Task: estimate the r²SCAN result for HfPdGa (P-62m).
Answer: bulk modulus 158 GPa

Task: estimate the PET-OMAD-S (machine-learned potential) result for Hf2O3 (C2/m) (+0.75% uniaxial strain along [010]).
Answer: volume 12.6 Å³ per atom

Task: estimate the DD-r2SCANH result for SrPdBr6 (R-3) (+2% strain along the [1-100] axis, no transverse cell relaxation).
Answer: calculated smallest direct gap 2.159 eV

Task: estimate the LDA result for C12H16HgN2S8 (C2/m).
Answer: calculated smallest direct gap 1.151 eV